DFT results

With MACE-MPA-0 (machine-learned potential), we obtain for TaNi2Al (space group Fm-3m) (remark: without LO-TO splitting) a top zone-centre optical mode of 276 cm-1. Calculations on GaAl$_2$BN$_4$ (space group P3m1, No. 156) with PET-OMAD-S (machine-learned potential) (remark: without LO-TO splitting) yield a top zone-centre optical mode of 1090 cm-1. Calculations on ScAl$_2$N$_3$ (space group P$\bar{6}$m2, No. 187) (ε_[1$\bar{1}$00] = +0.75%, uniaxial) with DFT-PBEsol (remark: without LO-TO splitting) yield a top zone-centre optical mode of 772 cm-1. With DFT-PBEsol, we obtain for CdSb2 (space group I4122) (remark: without LO-TO splitting) a top zone-centre optical mode of 171 cm-1. Calculations on ZrSi2-type HfGe$_2$ (-4.5% (010) biaxial strain, out-of-plane dimension fixed) with DFT (r2SCAN) (remark: without LO-TO splitting) yield a top zone-centre optical mode of 294 cm-1. Calculations on BaCa$_2$LaCu (space group P4/mmm, No. 123) with MACE-MPA-0 (machine-learned potential) (remark: without LO-TO splitting) yield a top zone-centre optical mode of 189 cm-1. Calculations on Cu$_2$InCoSe$_4$ (space group I$\bar{4}$2m, No. 121) with DFT-PBEsol (remark: without LO-TO splitting) yield a top zone-centre optical mode of 277 cm-1. With hybrid DFT (HSE06), we obtain for BaPt$_4$In (space group F$\bar{4}$3m, No. 216) (remark: without LO-TO splitting) a top zone-centre optical mode of 198 cm-1. Calculations on MgGeN$_2$ (space group P6$_3$/mmc, No. 194) (in the FeGeN$_2$ lattice) with DFT-PBEsol (remark: without LO-TO splitting) yield a top zone-centre optical mode of 957 cm-1. Calculations on R-Nb$_2$O$_5$ (ε_[001] = -1%, uniaxial) with HISS (remark: without LO-TO splitting) yield a top zone-centre optical mode of 857 cm-1. Measurements on unstrained Nb2O5 (N, C2/m) find a highest zone-centre phonon of 995 cm⁻¹ (298 K). With DFT-PBEsol, we obtain for MgY$_2$SiO$_6$ (space group R$\bar{3}$, No. 148) (remark: without LO-TO splitting) a top zone-centre optical mode of 764 cm-1. With PET-OMat-S (machine-learned potential), we obtain for Cr2Pt (space group Fd-3m) (remark: without LO-TO splitting) a top zone-centre optical mode of 277 cm-1. Calculations on Rb$_2$GaAlO$_4$ (space group I$\bar{4}$, No. 82) with PET-MAD-S 1.6 (machine-learned potential) (remark: without LO-TO splitting) yield a top zone-centre optical mode of 852 cm-1. With DFT-PBEsol, we obtain for AuCu3Hg4 (space group P4/mmm) (remark: without LO-TO splitting) a top zone-centre optical mode of 153 cm-1. Calculations on CsGeSbI6 (space group P312) with DFT (LDA) (remark: doubtful: it relaxed to a cell whose proportions differ from the given one's by over 8%; without LO-TO splitting) yield a top zone-centre optical mode of 169 cm-1. Calculations on TiTa2VC3 (space group R3m) with DFT-PBEsol (remark: without LO-TO splitting) yield a top zone-centre optical mode of 719 cm-1.